{"formula": "Cd4SSeTe2", "sg": "Amm2", "xc": "DFT (r2SCAN)", "theoretical density [g/cm³]": 5.466, "⟨dNN⟩ [angstrom]": 2.662, "unit-cell parameter a [angstrom]": 4.454, "b lattice parameter [angstrom]": 8.908, "cell parameter along the c axis [angstrom]": 12.49, "average distance d_avg from Cd to the 4 nearest atoms [angstrom]": 2.723}